| compound | symmetry | case | functional | remark | result |
|---|---|---|---|---|---|
| zinc-blende GaAs | F-43m | Na on Ga's site, in its lowest form at each charge | HSE06 | the spin is unsure | relaxation volume in charge state 0 14.3 Å^3; min. slope of formation energy vs. (001) biaxial tensile strain across orientational variants of the defect, charge 0 -101 meV/%; maximum dE_f/dε over defect orientations for biaxial tensile strain in the (001) plane, charge state 0 -60 meV/%; strain sensitivity of the defect formation energy under [110] uniaxial tensile stress, signed minimum over orientations (q = 0) -59 meV/%; rate of change of the formation energy with uniaxial-stress tensile strain along [110], q = 0, highest value over orientations -30 meV/% |
| polar orthorhombic ZrO2 (space group 29) with cation-site Sc at 12.5% and compensating O vacancies on 3.12% of the O sublattice | - | (111) film at 0% biaxial strain, one quasi-random Zr28Sc4O62 cell, single domain, axis 1 the long one and 3 along the polarization as counted from fluorite | r²SCAN+rVV10 | not checked against measurements; the polar phase is strongly distorted | second-order elastic constant C11 305 GPa; second-order elastic constant C22 388 GPa; second-order elastic constant C33 398 GPa; second-order elastic constant C23 133 GPa; second-order elastic constant C13 98 GPa; second-order elastic constant C12 138 GPa |
| InGaZnO4 | P2/m | Li on Zn's site next to N on O's site, with its cations ordered, on the O site with 2 Ga + 2 Zn neighbours at a mean 1.99 Å, net spin 1 μB at charge +3 and 2 μB at charge +2, in a metastable form at charge +2 | r²SCAN + one-dimensional multiphonon theory with HSE06 coupling | one charge is never the lowest (negative U); from an extrapolated curve; near or past the s-wave limit, so it only shows fast capture; such values missed their lab check badly, and real capture can be far faster | σn (direct multiphonon, 300 K, q = +3) 3e-13 cm² |
| amorphous InZnO_x (In/Zn = 1/5) | - | H atom (neighbours Zn at 1.77 Å (which has 3 O), Zn at 1.79 Å (3 O), Zn at 1.89 Å (3 O); nearest O at 2.66 and 2.83 Å) at an O vacancy holding one H (charge +1; as H on metal; the missing O was bonded to 4 Zn; nearest metals Zn at 1.9 Å, Zn at 1.9 Å, Zn at 2.1 Å, Zn at 2.6 Å and Zn at 3.2 Å) | r2SCAN | such values missed their lab check, which had only other elements; a learned potential made the glass; the sign means little, as η is near 1 | ²H quadrupole coupling constant C_Q -0.033 MHz; η (EFG) 0.96 |
| zircon-type ZrSiO4 | - | Rh_Si defect | HSE06 | less sure for a partly filled d or f shell; a charge may not be stable; the host's gap may be too narrow | (−3/−2) CTL above the VBM 5.48 eV; (−3/−2) CTL below the CBM 0.97 eV; (−4/−3) CTL above the VBM 5.66 eV; (−4/−3) CTL below the CBM 0.80 eV |
| β-Si3N4 | P63/m | H_i–Ti_Si pair, net spin 1 μB at charge 0 and 0 μB at charge -1, in a metastable form at charge -1 | r2SCAN | a lower electronic state was found; such barriers missed their lab check, and real ones can be far lower | height of the crossing point above the initial-state minimum in the configuration coordinate diagram, electron capture at q = 0 0.00 eV; electron capture barrier from Marcus theory (initial charge state 0) 0.02 eV; classical hole capture barrier at charge -1 from the configuration coordinate diagram 1.97 eV; Marcus-theory energy barrier to hole capture, initial charge -1 2.34 eV |
| bare tetragonal SrTiO3(001), SrO-ended | - | ordered monolayer of the amine C8H19N (R-NH2 → RNH2*, R = octyl), 4.95 molecules per nm², 3 per cell | optB88-vdW on rev-vdW-DF2 geometries | this kind of calculation missed its lab check; such changes were mostly too negative | surface-dipole contribution to the work function change on coating (vacuum-level step, no band bending) -0.53 eV |
| O vacancy near the interfaces of Hf0.5Zr0.5O2 over SiO2 on Si(001) | - | 1.6 Å into the amorphous SiO2 from interface 2, the first interface of SiO2 with Hf0.5Zr0.5O2, at a site bonded to 2 Si, Fermi level at the VBM of Si, against O2 molecules | HISS | one site in one model; not checked against measurements | formation energy of the defect with charge q = 0 5.50 eV |